Formula	Symmetry	System	Theory	Remark	Surface formation energy [J/m²]
Al8Mo2Nb	C2/m, #12	(100) facet, film thickness 9.1 Å	DFT-r2SCAN	-	2.2
In2Ti6N	P-3m1, #164	(10-10) facet, film thickness 5.1 Å	DFT-PBEsol	-	1.8
ZnSrO2	Pnma, #62	(100) facet, film thickness 5.8 Å	rigid-ion Morse (force field)	doubtful: the cells may differ in a second way, such as a distortion that only some of them made, so their differences needn't come from the stated change	1.3
Ni7Mo6	R-3m, #166	(10-11) facet, film thickness 8.0 Å	DFT (LDA)	doubtful: it includes the strain energy of another functional's geometry	3.5
ordered InAs0.2Sb0.8	I-4, #82	(100) facet, film thickness 15.2 Å	DFT-r2SCAN	-	0.6
FeMn2	C2/m, #12	(001) facet, film thickness 11.2 Å	SevenNet-0 (machine-learned potential)	-	2.1
Zn2CdSe2Te	P3m1, #156	(11-20) facet, film thickness 6.3 Å	DFT-HSE06	-	0.3
CuZrSi	Pnma, #62	(001) facet, film thickness 14.4 Å	DFT-HSE06	doubtful: it includes the strain energy of another functional's geometry	2.4
Zn3Be2SSe4	I-4m2, #119	(100) facet, film thickness 3.8 Å	DFT-r2SCAN	-	0.3
Co6Nb4Ta3	R-3m, #166	(10-11) facet, film thickness 12.6 Å	DFT-r2SCAN	doubtful: the cells may be in different spin or electronic states, so their differences needn't come from the stated change	3.1
ZnTiZr4	P4/mmm, #123	(110) facet, film thickness 8.7 Å	DFT (LDA)	doubtful: it includes the strain energy of another functional's geometry	1.9
Ti3Zr2Ge4	P21/c, #14	(010) facet, film thickness 10.3 Å	r2SCAN+D3(BJ)-ATM	doubtful: it includes the strain energy of another functional's geometry	2.4
AgAu2RhSc4	R-3m, #166	(10-10) facet, film thickness 6.8 Å	r2SCAN+SOC	doubtful: it includes the strain energy of another functional's geometry	1.4
Mo11Ti	Cmmm, #65	(010) facet, film thickness 6.6 Å	DFT-PBEsol	-	3.2
Co2ZrP2	I4/mmm, #139	(100) facet, film thickness 3.7 Å	DFT (LDA)	doubtful: it includes the strain energy of another functional's geometry	2.4
L21 AlMn2Ti	-	(110) facet, film thickness 4.2 Å	DFT (LDA)	doubtful: it includes the strain energy of another functional's geometry	2.5